Simulation summary

orthorhombic GeIrO₄ [Cmmm] | r2SCAN | elongation of the equilibrium shape 1.01 | flatness of the equilibrium shape 1.372 | share of the equilibrium shape on its main form of face 29 % | mean surface energy of the equilibrium shape 1.64 J/m² | formation energy of a 5 nm particle -1.150 eV per atom
tetragonal Ta₂BaK₂O₇ [I4/mmm] | G0W0 from r²SCAN | calculated band gap by G0W0 4.07 eV
rhombohedral SnRh₃Mg₃ [R-3m] | r2SCAN | bulk modulus 120 GPa
ScZr2Bi [Cmcm] | PBEsol | shear modulus 33 GPa | Young's modulus 88 GPa